compound  space group  functional  energy of formation [eV/atom]  expt.
CsLiGa2S2Cl4  P1  HSE  -1.45  -
tetragonal NiBe3  I4/mmm, #139  GGA-PBEsol  -0.30  -
tetragonal BaHCl  P4/nmm, #129  r2SCAN+rVV10  -1.91  -
cubic Y3Au3Bi4  I-43d, #220  r2SCAN+rVV10  -0.77  -
rhombohedral Be5Se4S  R3m, #160  r2SCAN+rVV10  -0.99  -
cubic GeI2Br2  F-43m, #216  r2SCAN+rVV10  -0.44  -
cubic Ag3Sn  Pm-3m, #221  r2SCAN+rVV10  0.03  Ag3Sn (ε, Pmmn): formation enthalpy = -16.7 kJ/mol (298 K, nominal composition Ag0.744Sn0.256, tin solution calorimetry)
ZnInAl3As4Se  R3m  HSE  -0.58  -